Calculated properties

## rhombohedral RbLuS2 (0001) covered by orthorhombic NbB (010)
r2SCAN+rVV10 with HSE06 band edges results
remark: this method failed a lab check: a barrier's change between two metals on one substrate
electron barrier: 2.98 eV
hole barrier: 0.25 eV

## monoclinic HfO2 (11-1) on cubic Ta (100)
r2SCAN+rVV10 results
remark: this method missed its lab check
static permittivity of the film's bulk crystal along the normal: 16.7
electronic permittivity of the film's bulk crystal along the normal: 4.52

## crystalline MoTaN2 on amorphous ZrO2 with 4.5 O/nm² between them
r²SCAN results
remark: a learned potential made the glass; this method failed its lab check
effective work function: 4.687 eV

## HfSi2/Si (110) interface, with segregated Mo
r2SCAN with HSE06 band edges results
remark: this method failed its lab check
electron barrier: 0.53 eV
hole barrier: 0.58 eV

## AlxGa1−xN (x = 0.875)/AlxGa1−xN (x = 0.75) (substrate: AlN(10−10))
HSE06 + SOC results
remark: this method failed a lab check: barrier for holes
hole barrier from the first layer into the second: -0.122 eV

## Cd (0001) bonded to ζ-Fe2N-type W2C (111)
r2SCAN+rVV10 results
work of separation: 2.20 J/m²
work of adhesion (at most twice the metal's surface energy): 0.92 J/m²
contact angle: 0 degrees
spacing: 1.72 Å

## Bi (0001) bonded to TiO2-terminated cubic perovskite-type BaTiO3 (001)
r2SCAN+rVV10 with HSE06 band edges results
electron barrier: 0.37 eV

## InxGa1−xAs (x = 0.4375)/In0.4375Al0.375Ga0.1875As (substrate: GaAs(001))
HSE06 + SOC results
electron barrier from the first layer into the second: 0.344 eV
hole barrier from the first layer into the second: 0.218 eV
theoretical first layer's gap: 0.784 eV
theoretical second layer's gap: 1.347 eV

## Pt (001) bonded to Al2O3 (01−12) (corundum type)
r2SCAN+rVV10 with HSE06 band edges results
electron barrier: 4.65 eV

## amorphous BScO3/4H-SiC gate stack
r²SCAN results
remark: a learned potential made the glass
insulator density: 2.600 g/cm³
insulator's optical permittivity: 2.929

## I-4 Cu2ZnGeTe4(001) on Pnma MoO3(100)
r2SCAN+rVV10 results
work of separation: 0.31 J/m²
shortest distance across: 1.90 Å
interface dipole: -1.09 eV

## Al (001) bonded to rutile-type MgF2 (110)
r2SCAN+rVV10 with HSE06 band edges results
electron barrier: 2.20 eV

## PtTeSe/PtSeTe bilayer
r2SCAN+rVV10 with HSE06 band edges results
electron barrier from the lower sheet into the upper: -0.555 eV

## Bi/β-Ga2O3 (-201) interface
r²SCAN results
interface energy: 1.15 J/m²

## orthorhombic TiGe2 (010) on orthorhombic PbCl2 (001)
r2SCAN+rVV10 results
shortest distance across: 2.32 Å
interface dipole: 0.87 eV

## PtTeSe on MoTeS
r2SCAN+rVV10 results
binding energy: 16.50 meV/Å²
spacing: 3.313 Å
interface dipole: -0.04 eV